Computed values

| Formula | Case | Theory | Remark | log₁₀(D / cm² s⁻¹) in charge state +1 at 100 °C | log₁₀(D / cm² s⁻¹) in charge state +1 at 200 °C | log₁₀(D / cm² s⁻¹) in charge state +1 at 300 °C | log₁₀(D / cm² s⁻¹) in charge state +1 at 400 °C |
|---|---|---|---|---|---|---|---|
| interstitial H in amorphous In-Ga-Zn oxide (In:Ga:Zn = 10:1:1) | 177-atom sample no. 3 | HISS + transition-state theory with r2SCAN prefactors | a learned potential made the glass; the activation energy is too high, to judge by measurements | -18.7 | -15.0 | -12.6 | -10.9 |